DFT results

Task: estimate the HSE06+D3(BJ) result for Ag1 Cu1 O24 P6 Te1 Ti3 in R3 (remark: doubtful: it includes the strain energy of another functional's geometry).
Answer: enthalpy of mixing ΔH_mix from the R3 end members Cu₂Ti₃TeP₆O₂₄ and Ag₂Ti₃TeP₆O₂₄ 2.354 meV/atom